Q: What does PBEsol give for AuInSn in R-3m?
A: The density of states N(E) averaged over approximately E_F ± 0.2 eV is 0.365 states/eV per atom.

Q: What does PBE give for the FeMoAs2 (100) surface in Pmn21 (slab thickness = 6.7 Å)?
A: The density of states N(E) averaged over approximately E_F ± 0.2 eV is 0.821 states/eV per atom, the spin polarization ratio near the Fermi energy is -18.61 % and the largest single-site spin moment (m_max) is 2.316 Bohr magnetons.

Task: estimate the r²SCAN result for the CoNiCu (010) surface in Imm2 (slab thickness = 8.8 Å).
Answer: density of states N(E) averaged over approximately E_F ± 0.2 eV 0.795 states/eV per atom, spin polarization ratio near the Fermi energy -66.34 % and largest single-site spin moment (m_max) 2.038 Bohr magnetons

Q: What does PBE give for Ni3Al4 in C2/m?
A: The density of states N(E) averaged over approximately E_F ± 0.2 eV is 0.498 states/eV per atom.